Formula & System & Method & Remark & Work function with the adsorbate [eV] \\
\hline
Ir(111) with one fcc-bound O atom per four top-layer Ir atoms (2×2 periodicity) & intact adsorbed SiH(NMe2)3, adsorbate coverage of 0.98 per nm² & r2SCAN on r2SCAN+rVV10 geometries & at best metastable, as a reacted form is lower & 4.06 \\
clean Rh(111) surface & intact adsorbed H2O, adsorbate coverage of 1.01 per nm² & r2SCAN on r2SCAN+rVV10 geometries & - & 4.63 \\
clean Ru(0001) surface & adsorbed product of the step SiMe3(NMe2) → SiMe3* + NMe2*, adsorbate coverage of 0.99 per nm² & r2SCAN on r2SCAN+rVV10 geometries & the product may have lower forms & 4.11 \\
bare Cu(111) & reacted N2O (split into N2 (on Cu) and O (on Cu)), coverage 1.14 per nm² & r2SCAN on r2SCAN+rVV10 geometries & other products may be lower & 4.87 \\
clean Mo(110) surface & reacted Ta(NMe2)5 (split into C8H24N4Ta (on Mo) and C2H6N (on Mo)), adsorbate coverage of 0.89 per nm² & r2SCAN on r2SCAN+rVV10 geometries & other products may be lower & 3.04 \\
clean Co(0001) surface & reacted XeF2 (split into Xe (with no bond to the surface) and 2 × F (on Co)), adsorbate coverage of 1.19 per nm² & r2SCAN on r2SCAN+rVV10 geometries & other products may be lower & 4.89 \\
pristine NiAl (110) facet & reacted SiBr4 (split into Br3Si (on Al and Ni) and Br (on Al and Ni)), adsorbate coverage of 1.08 per nm² & r2SCAN on r2SCAN+rVV10 geometries & other products may be lower & 4.89 \\
bare RuAl(110) & intact adsorbed TaCl5, coverage 1.00 per nm² & r2SCAN on r2SCAN+rVV10 geometries & at best metastable, as a reacted form is lower & 5.53 \\